{"formula": "hydroxylated α-cristobalite SiO2(101) (single silanols, 4.9 OH/nm²)", "case": "reaction O-Sn(tBu)(NMe2)2* + H2O → O-Sn(tBu)(NMe2)(OH)* + HNMe2 (co-reactant's ligand exchange; following O-H* + Sn(tBu)(NMe2)3 → O-Sn(tBu)(NMe2)2* + HNMe2; the grafted Sn is bonded to one O of the surface), computational cell spanning 1.63 nm^2", "xc": "HSE06-D3(BJ)//r2SCAN+rVV10", "calculated initial band gap Eg of the thin slab with its surface states [eV]": 4.94, "highest occupied level of the slab relative to the vacuum level before the reaction [eV]": -6.05, "lowest unoccupied energy level of the starting slab with respect to vacuum [eV]": -1.11, "calculated thin-slab Eg at the TS including surface states [eV]": 4.88, "calculated post-reaction bandgap of the thin slab with surface states included and any volatile product desorbed [eV]": 4.69, "E_HOMO (slab, vs. vacuum, after reaction, any gas product removed) [eV]": -6.37}